hexagonal NbN(101̄0) on a cubic PbTe(100) substrate; r²SCAN+rVV10 with HSE06 band edges (remark: this method failed a lab check: a barrier's change between two metals on one substrate); hole barrier: -0.0810 eV
TaTl–a-HfO₂ interface; r²SCAN with HSE06 band edges (remark: a learned potential made the glass; doubtful); hole barrier: 3.89 eV
Sb3Pt on amorphous ZrO2; r²SCAN with HSE06 band edges (remark: a learned potential made the glass; doubtful); hole barrier: 3.23 eV
NbTi–a-HfSiO₄ interface; r²SCAN with HSE06 band edges (remark: a learned potential made the glass; doubtful); hole barrier: 4.76 eV
Re₃Y–a-Al₂O₃ interface; r²SCAN with HSE06 band edges (remark: a learned potential made the glass; doubtful); hole barrier: 4.92 eV
Tl₃Lu–a-HfO₂ interface; r²SCAN with HSE06 band edges (remark: a learned potential made the glass; doubtful); hole barrier: 4.42 eV
amorphous Ba2La2O5 on 4H-SiC; r²SCAN with hybrid band edges (remark: a learned potential made the glass); hole barrier: 1.44 eV
Ga₃Cr–a-HfSiO₄ interface; r²SCAN with HSE06 band edges (remark: a learned potential made the glass; doubtful); hole barrier: 4.59 eV
Rh3W on amorphous SiO2; r²SCAN with HSE06 band edges (remark: a learned potential made the glass; doubtful); hole barrier: 4.88 eV
Nb–a-HfSiO₄ interface; r²SCAN with HSE06 band edges (remark: a learned potential made the glass; doubtful); hole barrier: 4.77 eV
Ti₃Zr–a-HfO₂ interface; r²SCAN with HSE06 band edges (remark: a learned potential made the glass; doubtful); hole barrier: 4.30 eV
a-Si₀.₇Y₀.₃O₁.₈₅/4H-SiC interface; r²SCAN with hybrid band edges (remark: a learned potential made the glass); hole barrier: 2.71 eV